According to rev-vdW-DF2//r²SCAN+rVV10, the etch step I(g) → I (on its neighbour Si), with the surface's Si-Si parted (the first reaction of I• near the Si-Si chain bond of (*Si)(*SiH)2SiI) on Si(110), with one H on each top Si atom (1.25 nm² cell) (remark: not checked against measurements; without the halogen atom's spin-orbit coupling) has a pre-reaction adsorption energy, negative for a bound state of -0.57 eV and a reaction energy from the separated reactants to the product of -0.46 eV.